DFT results

| Crystal | Symmetry | Method | Result |
|---|---|---|---|
| VZn15 | P-6m2, hexagonal | r²SCAN | nearest-neighbour spacing d(Zn–Zn) 2.66 Å; V–Zn nearest-neighbor distance 2.68 Å |
| V3W3B4 | Amm2, orthorhombic | r²SCAN | nearest-neighbour spacing d(B–B) 1.82 Å; V–B nearest-neighbor distance 2.30 Å; W–B nearest-neighbor distance 2.33 Å |
| Ga3Ge | Pm-3m, cubic | r²SCAN | nearest-neighbour spacing d(Ga–Ga) 2.95 Å; Ga–Ge nearest-neighbor distance 2.95 Å |
| C12H32Au2Cl8N2O6 | P-1 | r²SCAN+rVV10 | H–O nearest-neighbor distance 0.97 Å; N–H nearest-neighbor distance 1.03 Å; H–C nearest-neighbor distance 1.09 Å; C–O nearest-neighbor distance 1.41 Å; Au–Cl nearest-neighbor distance 2.29 Å |